Simulation summary

When Si_{C} (next to 1 H) in ZnC4H2O4 in C2/c, No. 15 (1 out of 16) is calculated with DD-r²SCANH, the computed max. energy gap near EF is 5.316 eV and the computed highest occupied to lowest unoccupied eigenvalue gap is 5.316 eV.